Computed values

With PBEsol ΔSCF on HSE06 geometries, we obtain for a Ga atom (bonded to 3 O at 1.78 to 1.89 Å and 1 N at 1.96 Å; bonded to the added N; 4.2 Å into the amorphous InGaZnO4 from the interface) at an O vacancy with added N (charge +4; spin moment 1 μB; 3.4 Å into the amorphous InGaZnO4 from the interface) in a stack of all-amorphous Al2O3-on-InGaZnO4 stack (remark: atoms' shifts narrowly missed their lab check; one small model of the interface; includes a wider rearrangement of the stack; an unsure alignment; atoms move off their sites; the defect has rebonded away from its first site) a Ga 2p chemical shift due to initial-state effects, relative to the same atom in the defect-free system of 0.69 eV and a final-state (screening) contribution to the Ga 2p binding energy shift relative to the same atom in the defect-free structure of -0.14 eV.